Q: What does DFT-r2SCAN give for As2O5Sn in Pbcn?
A: The ΔHf is -1.41 eV/atom.

Q: What does BEEF-vdW give for ErZrNi in Pnma (remark: 4f moments left out)?
A: The net spin moment is 0.00 μB/atom.

Task: estimate the DFT-r2SCAN result for C2Si in Pna2_1.
Answer: shear elastic modulus 203 GPa and Young's modulus 480 GPa

Q: What does DFT-r2SCAN give for CeO3Tl2 in C2/m?
A: The ΔHf is -2.05 eV/atom.

Task: estimate the DFT-r2SCAN result for CrN33O15TiZr30 in P1.
Answer: ΔHf -2.29 eV/atom

Task: estimate the r2SCAN+rVV10 result for Sb2S3 in R-3m.
Answer: net spin moment 0.00 μB/atom

Q: What does r2SCAN+rVV10 give for Se2Te in Pbca?
A: The ΔHf is 0.09 eV/atom.

Q: What does rev-vdW-DF2 give for beta-GaS in P6_3/mmc?
A: The ΔHf is -0.68 eV/atom.
When it is measured, the formation enthalpy is -46.4 kcal/mol (298 K, combustion calorimetry).

Task: estimate the DFT-r2SCAN result for CuI3Li2 in Cmc2_1.
Answer: shear elastic modulus 8 GPa and Young's modulus 20 GPa

Q: What does DFT-r2SCAN give for a (110) slab of PdSn2 in Fm-3m?
A: The vacuum work function is 4.47 eV.

Task: estimate the DFT-r2SCAN result for NaCu3Ti4O12 in Im-3.
Answer: ΔHf -2.37 eV/atom

Task: estimate the DFT-r2SCAN result for AlO6ScW in P-31c.
Answer: density ρ 6.05 g/cc, E_hull (compound itself excluded from the hull) 40 meV/atom and cohesive energy per atom 6.61 eV/atom

Q: What does DFT-r2SCAN give for a (11-20) slab of BiCaHfLaO6 in R3?
A: The surface energy is 1.04 J m⁻².

Task: estimate the r2SCAN+rVV10 result for Cs2ThSb2 in Ibam.
Answer: ΔHf -0.67 eV/atom

Q: What does DFT-r2SCAN give for Ge8S12Sn in P312?
A: The ΔHf is -0.27 eV/atom.

Task: estimate the DFT-r2SCAN result for HfMgSe3 in P6_322.
Answer: density ρ 6.30 g/cc, E_hull (compound itself excluded from the hull) 147 meV/atom and cohesive energy per atom 4.51 eV/atom